r2SCAN meta-GGA predicts that ThSiC2 (P21/c) (no spin) has a crystal density of 7.14 g/cm^3 and a cohesive energy (E_coh) of 6.60 eV atom⁻¹.